Simulation summary

DFT-PBEsol predicts that CsK2AsO4 in I-42m (at 5 GPa) has a calculated band gap of 4.01 eV.